Simulation summary

[SCAN] NbPt3 [Pm-3m], constrained to the NbRh3 lattice: electronic DOS in a window of about ±0.2 eV centered on the Fermi energy = 1.127 states/eV per atom, mean Fermi speed = 2.865 10⁵ m/s
[r2SCAN] Ta2TiCo9 [P-3m1], +3% biaxial (0001) strain at constant perpendicular cell length: lowest Γ-point phonon frequency excluding acoustic modes (imaginary reported as negative) = 97.21 1/cm